Calculated properties

amorphous Al2O3 with 7.2 F per nm², surface Al atom (bonded to F and 4 O, and to S of the adsorbate; 1.7 Å below the adsorbate-free surface's top heavy atom) beside intact adsorbed EtSH, coverage 0.90 per nm² by r2SCAN on r2SCAN+rVV10 geometries (remark: one small patch, and a learned potential made the glass; the surface is metastable, as it has a lower form; a bond of the surface opens) => Bader charge of Al (ground state) 2.50 e, Bader charge of Al (with the core hole, counting its charge) 2.84 e
wurtzite AlN [P63mc], vacancy of Al, charge -3, atom: Al with 4 N at 1.78 to 1.92 Å, 3.1 Å from the defect by r²SCAN => Bader charge of Al (ground state) 2.40 e, change in the Bader charge of Al (from the perfect crystal) 0.00 e
bare NiAl(110), surface Al atom (bonded to 6 Ni and 2 Al, and to N of the adsorbate; 0.4 Å above the adsorbate-free surface's top heavy atom; one of 2 alike) beside intact adsorbed Zr(NMe2)4, coverage 1.08 per nm² by r2SCAN on r2SCAN+rVV10 geometries => Bader charge of Al (ground state) 1.81 e, Bader charge of Al (with the core hole, counting its charge) 0.49 e